First-principles data

According to G₀W₀@r²SCAN, HfTiO4 in P-1 has a computed direct–fundamental quasiparticle gap difference (G₀W₀, electron–hole interaction neglected) of 0.12 eV.
According to G₀W₀@r²SCAN, rhombohedral SnHfO3 in #148 has a computed direct–fundamental quasiparticle gap difference (G₀W₀, electron–hole interaction neglected) of 1.15 eV.
According to G₀W₀@r²SCAN, cubic In5LiSe8 in #216 has a computed direct–fundamental quasiparticle gap difference (G₀W₀, electron–hole interaction neglected) of 0.05 eV.
At the G₀W₀@r²SCAN level, orthorhombic Sn2TiO6 in #60 shows a computed direct–fundamental quasiparticle gap difference (G₀W₀, electron–hole interaction neglected) of 0.00 eV.
At the G₀W₀@r²SCAN level, monoclinic Sn7Hf5O24 in #3 shows a computed direct–fundamental quasiparticle gap difference (G₀W₀, electron–hole interaction neglected) of 0.00 eV.
At the G₀W₀@r²SCAN level, ScSnS2Br in Pnma shows a computed direct–fundamental quasiparticle gap difference (G₀W₀, electron–hole interaction neglected) of 0.00 eV.
At the G₀W₀@r²SCAN level, monoclinic Sn5Hf3O16 in #5 shows a computed direct–fundamental quasiparticle gap difference (G₀W₀, electron–hole interaction neglected) of 0.06 eV.
At the G₀W₀@r²SCAN level, triclinic S6O17 in #1 shows a computed direct–fundamental quasiparticle gap difference (G₀W₀, electron–hole interaction neglected) of 0.00 eV.